DFT results

* hexagonal Ta₂AlC in P6₃/mmc, interstitial Ru atom: optB86b-vdW on r2SCAN geometries (remark: not checked against measurements) dissolution energy of Ru, referenced to bulk Ru 1.39 eV
* AlMe3 adsorbed on Si(111), with one F on each top Si atom, coverage 0.87 per nm², intact: ωB97M-V//r2SCAN+rVV10 (remark: not checked against measurements; an idealized termination; counts from the monomer, though the vapour can be largely dimers) adsorption energy E_ads (negative = exothermic) -0.39 eV
* gaseous Ni(EtCp)H⁺, doublet, cation of: (ethylcyclopentadienyl)hydridonickel: ωB97X-D3(BJ) zero-point energy 4.018 eV
* 5-layer stack of MoS2 in AbA CaC AcA CaC AcA stacking, sites lettered from the bottom, anions in capitals: HSE06 on r2SCAN+rVV10 geometries (remark: not checked against measurements) CBM energy at the K point referenced to the top-surface vacuum level -4.219 eV, fraction of the CBM probability density in layer 1 from the bottom 0.00 %, fraction of the CBM probability density in layer 2 from the bottom 33 %, fraction of the CBM probability density in layer 3 from the bottom 33 %, fraction of the CBM probability density in layer 4 from the bottom 33 %, fraction of the CBM probability density in layer 5 from the bottom 0.00 %